First-principles data

At the HSE06-D3(BJ)//r2SCAN+rVV10 level, the reaction B(CH3)3(g) → B(CH3)2* + CH3* (dissociative adsorption; B(CH3)2 goes to the Ge rest atom and CH3 to the Ge adatom) at an adatom and the nearest rest atom (bare Ge and bare Ge) on clean Ge(111)-2×2 adatom surface (1.66 nm² cell) (remark: r2SCAN+rVV10 missed its lab check on barriers) shows an activation energy from the adsorbed state of 0.96 eV, a ΔETS with reactants at infinite separation as reference of 0.42 eV, a reverse activation barrier Ea(rev) of 1.20 eV and an energetic span δE, max(Ej − Ei) with state j after state i of 0.96 eV.